DFT results

According to DFT-PBEsol, a (1 0 0) slab of tetragonal LaZnSi [I$\bar{4}$m2, No. 119] (thickness t = 6.3 Å) has a γ$_{surf}$ of 1.4 J/m2.